Simulation summary

HSE06 run on wurtzite ZnO [P63mc], Se on O's site, in its lowest form at each charge (remark: a charge isn't stable at this strain; not checked against measurements) finished: (+2/+1) charge transition level above the VBM at -1.5% hydrostatic volume change = 0.307 eV, (+2/+1) charge transition level above the VBM at +1.5% hydrostatic volume change = 0.443 eV, defect level E(+2/+1) − E_v, (001) biaxial strain of +2% = 0.492 eV, (+2/+1) charge transition level above the VBM at +1% strain under uniaxial stress along [100], most favorable defect orientation = 0.384 eV
HSE06 run on diamond cubic Si [Fd-3m], Pt on Si's site next to Se on Si's site, in its lowest form at each charge finished: (+2/+1) charge transition level above the VBM at -1.5% hydrostatic volume change = 0.301 eV, (+2/+1) charge transition level above the VBM at +1.5% hydrostatic volume change = 0.306 eV, charge transition level ε(+2/+1) relative to the VBM at -2% biaxial strain in the (001) plane, most favorable defect orientation = 0.128 eV, charge transition level ε(+2/+1) relative to the VBM at +2% biaxial strain in the (001) plane, most favorable defect orientation = 0.053 eV, (+2/+1) charge transition level above the VBM at -1% strain under uniaxial stress along [110], most favorable defect orientation = 0.197 eV, (+2/+1) charge transition level above the VBM at +1% strain under uniaxial stress along [110], most favorable defect orientation = 0.280 eV
HSE06 run on 4H-silicon carbide [P6₃mc], pair made of Sc replacing Si and Be replacing Si (Sc_Si–Be_Si), most favourable atomic arrangement for each defect charge (remark: not checked against measurements) finished: (0/-1) charge transition level above the VBM at -1.5% hydrostatic volume change = 0.383 eV, (0/-1) charge transition level above the VBM at +1.5% hydrostatic volume change = 0.521 eV, (0/-1) charge transition level above the VBM at -1% strain under uniaxial stress along [100], most favorable defect orientation = 0.299 eV, (0/-1) charge transition level above the VBM at +1% strain under uniaxial stress along [100], most favorable defect orientation = 0.396 eV
HSE06 run on wurtzite gallium nitride [P6₃mc], pair made of a Ga-site vacancy and B replacing Ga (V_Ga–B_Ga), most favourable atomic arrangement for each defect charge (remark: the spin is unsure; it may have changed its form; not checked against measurements) finished: (0/-1) charge transition level above the VBM at -1.5% hydrostatic volume change = 1.427 eV, defect level E(0/-1) − E_v, (001) biaxial strain of -2% = 1.332 eV, (0/-1) charge transition level above the VBM at -1% strain under uniaxial stress along [100], most favorable defect orientation = 1.378 eV
HSE06 run on HfZrO4 [Pc], Sc on Hf's site next to Sr on Hf's site, an ordered alloy, in its lowest form at each charge (remark: the pair may not be bound; not checked against measurements) finished: (-1/-3) charge transition level above the VBM at -1.5% hydrostatic volume change = 1.647 eV, (-1/-3) charge transition level above the VBM at +1.5% hydrostatic volume change = 1.597 eV, defect level E(-1/-3) − E_v, (001) biaxial strain of -2% = 1.707 eV, defect level E(-1/-3) − E_v, (001) biaxial strain of +2% = 1.545 eV, (-1/-3) charge transition level above the VBM at -1% strain under uniaxial stress along [100] = 1.592 eV, (-1/-3) charge transition level above the VBM at +1% strain under uniaxial stress along [100] = 1.644 eV
HSE06 run on rhombohedral perovskite lanthanum aluminate, pair made of N replacing O and F replacing O (N_O–F_O), most favourable atomic arrangement for each defect charge (remark: rough, as the host's stress is far from linear; the supercell may bias an open shell's anisotropy; its two charges lie on unlike sites or axes; not checked against measurements) finished: (+1/0) charge transition level above the VBM at -1.5% hydrostatic volume change = 1.871 eV, (+1/0) charge transition level above the VBM at +1.5% hydrostatic volume change = 1.883 eV, defect level E(+1/0) − E_v, (001) biaxial strain of +2% = 1.842 eV, (+1/0) charge transition level above the VBM at -1% strain under uniaxial stress along [100], most favorable defect orientation = 1.767 eV, (+1/0) charge transition level above the VBM at +1% strain under uniaxial stress along [100], most favorable defect orientation = 1.860 eV
HSE06 run on diamond-cubic germanium, divacancy (V2) (V_Ge–V_Ge), most favourable atomic arrangement for each defect charge (remark: the spin is unsure) finished: (-2/-3) charge transition level above the VBM at -1.5% hydrostatic volume change = 0.632 eV, (-2/-3) charge transition level above the VBM at +1.5% hydrostatic volume change = 0.621 eV, charge transition level ε(-2/-3) relative to the VBM at -2% biaxial strain in the (001) plane, most favorable defect orientation = 0.449 eV, charge transition level ε(-2/-3) relative to the VBM at +2% biaxial strain in the (001) plane, most favorable defect orientation = 0.391 eV, (-2/-3) charge transition level above the VBM at -1% strain under uniaxial stress along [110], most favorable defect orientation = 0.517 eV, (-2/-3) charge transition level above the VBM at +1% strain under uniaxial stress along [110], most favorable defect orientation = 0.576 eV
HSE06 run on sinoite (disilicon dinitride oxide), pair made of an O-site vacancy and a N-on-O antisite (V_O–N_O), most favourable atomic arrangement for each defect charge (remark: the supercell may bias an open shell's anisotropy; its two charges lie on unlike sites or axes; not checked against measurements) finished: (+1/0) charge transition level above the VBM at -1.5% hydrostatic volume change = 1.719 eV, defect level E(+1/0) − E_v, (001) biaxial strain of -2% = 1.422 eV, (+1/0) charge transition level above the VBM at -1% strain under uniaxial stress along [100] = 1.729 eV